Computed values

Task: estimate the transition-state theory on optB88-vdW//r2SCAN+rVV10 (no better than guessing on published processes) result for the initial uptake of SiH2Cl2 with no inhibitor on bare Si0.5Ge0.5(100), with buckled dimers (p(2×2)) versus amorphous Al2O3 with 7.2 OH per nm² (precursor at 10 Pa) (remark: r2SCAN+rVV10 missed its lab check on sticking probabilities; first steps on ideal surfaces, not a film's selectivity; one patch of a glass that a learned potential made; the limits are for a further step that takes 1 s or no time; the slab has a lower form; this approach missed its lab check on selectivity; uptake on Al2O3 may be too high; uptake on bare SiGe may be too low).
Answer: lower limit of log10 of the uptake rate on bare SiGe over that on Al2O3 (400 °C) -3.8, lower limit of log10 of the uptake rate on bare SiGe over that on Al2O3 (500 °C) -5.1, lower limit of log10 of the uptake rate on bare SiGe over that on Al2O3 (600 °C) -6.0, upper limit of log10 of the uptake rate on bare SiGe over that on Al2O3 (400 °C) -2.8, upper limit of log10 of the uptake rate on bare SiGe over that on Al2O3 (500 °C) -2.7 and upper limit of log10 of the uptake rate on bare SiGe over that on Al2O3 (600 °C) -2.5